Computed values

low quartz (silica), substitutional Re impurity at the Si site, net spin 4 μB at charge -1 and 3 μB at charge -2, in a metastable form at charge -1 by DD-r2SCAN (remark: a lower electronic state was found; one vibration describes it poorly; such values missed their lab check) → Huang Rhys factor (charge -1, from the geometry of charge -2) 96, effective phonon energy (charge -1, along the -1/-2 configuration coordinate) 36 meV, Huang Rhys factor (charge -2, from the geometry of charge -1) 53, effective phonon energy (charge -2, along the -1/-2 configuration coordinate) 44 meV, emission width at 0 K (hole capture at charge -2) 0.53 eV
α-alumina in R-3c, No. 167, substitutional Se impurity at the O site, net spin 1 μB at charge +3 and 0 μB at charge +2, in a metastable form at charge +3 and +2 by DFT (r2SCAN) (remark: one charge is never the lowest (negative U); one vibration describes it poorly; such values missed their lab check) → Huang Rhys factor (charge +3, from the geometry of charge +2) 58, effective phonon energy (charge +3, along the +3/+2 configuration coordinate) 24 meV, Huang Rhys factor (charge +2, from the geometry of charge +3) 75, effective phonon energy (charge +2, along the +3/+2 configuration coordinate) 26 meV, emission width at 0 K (electron capture at charge +3) 0.58 eV
baddeleyite-type hafnium oxide, substitutional Si impurity at the Hf site, net spin 0 μB at charge 0 and 1 μB at charge -1, in a metastable form at charge 0 by hybrid DFT (HSE06) (remark: one vibration describes it poorly; from an extrapolated curve; such values missed their lab check) → Huang Rhys factor (charge -1, from the geometry of charge 0) 68
IGZO (InGaZnO4) in P2/m, No. 10, substitutional Sn impurity at the Ga site paired with the O vacancy, with its cations ordered, on the O site with 1 Ga + 3 In neighbours at a mean 2.15 Å, net spin 0 μB at charge +3 and 1 μB at charge +2, in a metastable form at charge +2 by hybrid DFT (HSE06) (remark: one charge is never the lowest (negative U); the pair isn't bound at some charges; one vibration describes it poorly; from an extrapolated curve; such values missed their lab check) → Huang Rhys factor (charge +2, from the geometry of charge +3) 49